Calculated properties

ScRu$_{2}$Ga$_{2}$ (P4/mbm, tetragonal), Ge-on-Ga substitution, 1-in-12 replacement
functional: DFT-r2SCAN
unit-cell parameter a: 7.090 Å
unit-cell parameter c: 3.012 Å
mean distance between the dopant and its 11 nearest neighbours: 2.685 Å
relative variation of the volume per atom: 0.088 %

ordered AlP$_{0.5}$Sb$_{0.5}$ (Pmc2$_{1}$, orthorhombic)
functional: DFT-HSE06
unit-cell parameter a: 4.095 Å
cell parameter along the b axis: 7.110 Å
unit-cell parameter c: 6.740 Å
density: 3.499 g/cm3
mean nearest-neighbour distance: 2.449 Å
shortest interatomic contact: 2.378 Å

HfWSi (Pnma), K substituting for Hf, 1 in 8
functional: DFT-r2SCAN
unit-cell parameter a: 6.980 Å
cell parameter along the b axis: 3.525 Å
unit-cell parameter c: 8.207 Å
mean distance between the dopant and its 9 nearest neighbours: 2.952 Å
relative variation of the volume per atom: 2.370 %

Fe$_{5}$Al$_{2}$Si (Fmmm, orthorhombic), Ga-on-Al substitution, 1-in-8 replacement
functional: DFT-PBEsol
unit-cell parameter a: 5.553 Å
cell parameter along the b axis: 5.556 Å
unit-cell parameter c: 11.24 Å
mean distance between the dopant and its 14 nearest neighbours: 2.608 Å
relative variation of the volume per atom: 0.138 %